Simulation summary

HfO2 [Pca21], Si on Hf's site next to Sr on Hf's site; hybrid DFT (HSE06) (remark: some electrons of Si_Hf–Sr_Hf(-4) may be the host's own); net magnetic moment of the defect with charge -4: 0 Bohr magnetons